First-principles data

IrMoSi (Pnma)
functional: DFT-r2SCAN
formation energy: -0.57 eV/atom

Ba₄O₁₀Zr₃ (I4/mmm)
functional: r²SCAN+rVV10
formation energy: -3.58 eV/atom

As₄CdIn₂Sn (I4̄2m)
functional: r²SCAN+rVV10
formation energy: -0.27 eV/atom

CaGa₂O₄ (Fd3̄m)
functional: r²SCAN+U
formation energy: -2.45 eV/atom